Calculated properties

[PBEsol + Landauer transport] titanium impurity at the Σ5 (210)[001] symmetric tilt boundary in fcc aluminum, substitutional (Al replaced), solute loading 5.61 atoms per nm² (remark: the same calculation in r2SCAN missed its lab check on pure metals' clean boundaries; the solute changed the boundary's structure; may not be converged): impurity-induced excess boundary resistance (resistance × area) = 0.552 fΩ m², areal resistance = 0.938 fΩ m², mean probability of electron backscattering at the interface = 58.4 %, Landauer–Büttiker conductance per unit area = 0.6225 ×10¹⁵ S/m²
[HSE06 at r²SCAN's lattice] gallium arsenide (GaAs), N substitutional on As next to a Zn substitutional on Ga, charge -1, C3v symmetry, local vibrational mode: the 2nd highest of 2: harmonic wavenumber for a supercell of 64 lattice sites with single-k-point sampling = 436 cm^-1
[r²SCAN+rVV10//rev-vdW-DF2] the reaction SiH3CH3* → SiH2CH3* + H* on Si-terminated IrSi(011) (axes b < a < c) precovered with 5.1 F per nm², 1.57 nm² cell (remark: the same calculation in rev-vdW-DF2 missed its lab check on clean surfaces' barriers): activation energy of the reverse reaction from the separately adsorbed products = 2.00 eV
[HSE06//r²SCAN+rVV10] H-adsorbed β-Si3N4(0001) (rearranged, initially bare, 2.7 atoms/nm²), periodic surface cell, 1.50 nm² in area: vacuum level shift relative to the unmodified surface, referenced to the electrostatic potential deep in the slab = -0.67 eV
[harmonic transition-state theory on rev-vdW-DF2] surface reaction Hf(NH)Br4_ads → HfBr4_ads + NH_ads at the Hf/N-terminated (100) surface of HfN (remark: this method missed its lab check on barriers; the saddle has no imaginary mode on a rigid slab; the barrier may be too low, as DFT didn't follow the whole path): log10 k_fwd (s⁻¹) at 200 °C = -8.8, log10 k_fwd (s⁻¹) at 300 °C = -5.1, log10 k_fwd (s⁻¹) at 400 °C = -2.6, log₁₀(k_−1/s⁻¹), reverse step, per site with θ = 1 for each reacting adsorbate, T = 300 °C = 3.0
[rev-vdW-DF2] reaction Al(C2H5)3* → Al(C2H5)2* + C2H5* on Al-terminated θ-CuAl2(001) precovered with 2.2 Me-amd per nm², 1.83 nm² cell, Me-amd: N,N'-dimethylacetamidinate (remark: this method missed its lab check on clean surfaces' barriers; the layer has a lower arrangement that the search missed; the barrier may be too high, as the path starts above the reactants' lowest state; the saddle has no imaginary mode on a rigid slab; the layer rearranges into a higher form than its reference, and a lower one may exist; the clean surface's cell may differ in width): ETS(covered) − ETS(clean), both relative to the gas phase = 0.43 eV
[r²SCAN + T-matrix] 4H-silicon carbide in P6_3mc, No. 186, H in an interstitial position, 4H structure, net charge -1 (remark: not checked against measurements; the defect's scattering is probably a little low; a charged defect's resonance can depend on the cell's size): lowest resonance frequency in phonon scattering from the phase shifts, including broad resonances = 7.3 THz
[ωB97M-V//ωB97X-V] gaseous RuHCl4I (remark: the singlet is spin-contaminated, so the true gap may be twice this; spin-contaminated; a species has a lower, rearranged form): E(singlet) − E(triplet) = 39.5 kJ/mol
[HISS] C_O near the a-Al2O3/a-InGa3Zn2O8 interface, 1.8 Å deep in a-InGa3Zn2O8, measured from interface 1 (remark: one site in one model; one charge is only metastable; the glass itself may hold the carrier; includes a wider rearrangement of the stack; an unsure charge correction; its depth differs with its charge; the same calculation in HSE06 missed its lab check): (+6/+4) charge transition level above the a-InGa3Zn2O8 VBM = 4.75 eV, (+6/+2) charge transition level above the a-InGa3Zn2O8 VBM = 4.14 eV
[HSE06-D3//r²SCAN+rVV10] SiHCl3 adsorbed on fluorinated anatase TiO2(101), with 5.2 terminal F and 5.2 bridging F per nm², coverage 0.86 per nm², intact (remark: not checked against measurements): E_slab+ads − E_slab − E_ads,free = -0.47 eV
[harmonic transition-state theory on optB88-vdW//rev-vdW-DF2] reaction Al(CH3CH(CH2)CH3)3* → Al(CH3CH(CH2)CH3)2* + CH3CH(CH2)CH3* on Al/Ni-terminated NiAl(110) precovered with 1.2 acac per nm², 1.64 nm² cell, acac: acetylacetonate (remark: the same calculation in rev-vdW-DF2 missed its lab check on clean surfaces' barriers; the saddle has no imaginary mode on a rigid slab; may be too fast, as any rise to the separated fragments isn't counted): log10 k_fwd (s⁻¹) at 200 °C = 10.6, log10 k_fwd (s⁻¹) at 300 °C = 11.0, log10 k_fwd (s⁻¹) at 400 °C = 11.3, base-10 logarithm of the reaction probability per incident gas molecule at 300 °C, if not blocked by the layer = 0.0
[harmonic transition-state theory on rev-vdW-DF2] the reaction Ir(EtCp)(chd)* → Ir(cyclo[CH2CHCHCHCHCH])(EtCp)* + H* on Ir(211) precovered with 7.7 CO per nm², 1.82 nm² cell, chd: 1,3-cyclohexadiene (remark: this method missed its lab check on clean surfaces' barriers; an adsorbate's ring lies on the surface, and has nearly left its metal; may be too fast, as any rise to the separated fragments isn't counted): log10 k_fwd (s⁻¹) at 200 °C = 9.0, log10 k_fwd (s⁻¹) at 300 °C = 9.7, log10 k_fwd (s⁻¹) at 400 °C = 10.2
[r²SCAN on HSE06 geometries] silicon (Si), substitutional Au dopant next to a substitutional Sb dopant, charge 0, spin 1, about C3v symmetry, nucleus: Si with 3 Si at 2.31 to 2.35 Å and 1 Au at 2.39 Å, 2.39 Å from the atom with the most spin, mean of 3 alike (remark: the ground state is unsure; the isotropic part lacks core polarization): isotropic HFCC of ²⁹Si = -48.8 MHz, b(²⁹Si) (A∥ = a + 2b) = -14.4 MHz
[DD-PBE0 on HSE06 geometries] A-lanthanum oxide, Al substitutional on La next to an Y substitutional on La, charge +1, spin 1/2, about C1 symmetry, nucleus: La with 7 O at 2.37 to 2.87 Å, 2.58 Å from the atom with the most spin (remark: a lower, rearranged state exists): net unpaired spin inside the atomic Voronoi polyhedron = -0.005 electrons
[PBEsol ΔSCF on r²SCAN geometries] TiN(001)/m-ZrO2(010)/TiN(001) stack with 5.5 extra O atoms per nm², O atom (bonded to 2 Zr at 1.98 to 2.39 Å and 1 Ti at 1.99 Å; 2.7 Å from the defect's centre; 2.1 Å into the monoclinic ZrO2(010) from the electrode's outer plane) at Cl on N's site (in the electrode's outer plane) in a stack (remark: atoms' shifts narrowly missed their lab check; one small model of the interface; the shift's zero is unsure by a few tenths of an eV): O 1s XPS chemical shift relative to the average binding energy 3–5.5 Å from the metal electrode in defect-free monoclinic ZrO2(010) = -0.70 eV, O 1s binding energy shift due to initial-state effects, taking as reference the mean line 3 to 5.5 Å from the metal in the defect-free monoclinic ZrO2(010) film = -0.26 eV, final-state (screening) component of the O 1s binding-energy shift with respect to the mean peak position 3–5.5 Å from the metal in monoclinic ZrO2(010) without the defect = -0.44 eV
[r²SCAN+rVV10] short-circuited Ru(0001)/ZrO2(111)/Ru(0001) capacitor with a polar Pca2_1 film, 6 cation planes thick, hcp Ru strained to fit the film, abrupt single-domain model, polarization counted from cubic fluorite, polarized from bottom to top, with one O vacancy just under cation plane 3 from the bottom (by its place in the cubic fluorite), on a site that is fourfold in the bulk, one per 46 Å², neutral cell (remark: not checked against measurements): vacancy creation energy referred to O2 at 0 K, with no correction = 6.39 eV, electron donation from the defect to the bottom electrode (BE) atoms by Bader partitioning = 0.05, defect-induced Bader electron gain of the top electrode's own atoms = 0.04